First-principles data

- SnGeC<sub>2</sub>Si<sub>8</sub> [Cm]: GGA-PBE (remark: doubtful: the cell and its end members may not have kept one structure) E<sub>mix</sub> (ref. SnGe<sub>3</sub>Si<sub>8</sub> and SnC<sub>3</sub>Si<sub>8</sub>, both P1) 169.3 meV atom⁻¹